DFT results

r2SCAN+rVV10 gives InGaO glass (atomic ratio In:Ga:O = 20:20:60) (remark: a learned potential made the glass) a Cahill-Pohl minimum thermal conductivity at 300 K of 0.93 W/(m K), a Cahill-Pohl minimum thermal conductivity at high temperature of 1.0 W/(m K), a longitudinal speed of sound of 5.00 km/s and a transverse speed of sound of 2.59 km/s.
r2SCAN+rVV10 predicts that SiHfAlOx glass (Si:Hf:Al = 39:37:24) (remark: a learned potential made the glass) has a Cahill-Pohl minimum thermal conductivity at 300 K of 0.94 W/(m K), a Cahill-Pohl minimum thermal conductivity at high temperature of 1.0 W/(m K), a longitudinal speed of sound of 4.93 km/s and a transverse speed of sound of 2.74 km/s.
r2SCAN+rVV10 gives tin zinc oxide glass (Sn0.7Zn0.3O1.7) (remark: a learned potential made the glass) a Cahill-Pohl minimum thermal conductivity at 300 K of 0.99 W/(m K), a Cahill-Pohl minimum thermal conductivity at high temperature of 1.1 W/(m K), a longitudinal speed of sound of 5.38 km/s and a transverse speed of sound of 2.77 km/s.
r2SCAN+rVV10 gives amorphous Si77Y23 oxynitride with 17% N (remark: a learned potential made the glass) a Cahill-Pohl minimum thermal conductivity at 300 K of 1.1 W/(m K), a Cahill-Pohl minimum thermal conductivity at high temperature of 1.3 W/(m K), a longitudinal speed of sound of 6.22 km/s and a transverse speed of sound of 3.50 km/s.